Simulation summary

r2SCAN meta-GGA run on amorphous InGaZnO4 of low density (4.75 g/cm³), O atom (bonded to 1 In, 1 Ga and 2 Zn; 3.08 Å from the defect) at an O vacancy holding two H (charge +2; as one H on metal and a hydroxyl; the missing O was bonded to 1 Ga and 2 Zn; nearest metals Ga at 1.8 Å, Zn at 2.5 Å, Zn at 2.8 Å, In at 3.1 Å and Ga at 3.7 Å) (remark: not checked against measurements; a learned potential made the glass; without the cell's charged background, about 0.2 eV higher per unit of positive charge; with the core hole its sign may differ) finished: O 1s binding energy shift in the initial-state approximation, relative to the O mean in the pristine film = 1.17 eV, ΔE_B(O 1s, initial state) with respect to the same site in the defect-free cell = 0.42 eV